crystal & system & method & remark & log10 of the net rate per site in s⁻¹ at 150 °C, ignoring competing reactions & log10 of the net rate per site in s⁻¹ at 250 °C, ignoring competing reactions & log10 of the net rate per site in s⁻¹ at 350 °C, ignoring competing reactions \\
\hline
amorphous SiO2 with 4.1 OH per nm² & reaction [C2H3O2]* + Ru(acac)3 → acac* + [C2H3O2]Ru(acac)2 (Ru(acac)3 = tris(acetylacetonato)ruthenium) at a full inhibitor layer of acetic acid (bound by AcOH + OH* → C2H3O2* + H2O; 3.4 per nm²), 1.45 nm² cell, gas at 10 Pa & transition-state theory on HSE06-D3(BJ)//r²SCAN+rVV10 & not checked against measurements; crowded by its periodic images; from a constrained structure, not a true saddle; one patch of a glass that a learned potential made; the slab has a lower form; with estimated vibrations & -22.2 & -18.9 & -16.6 \\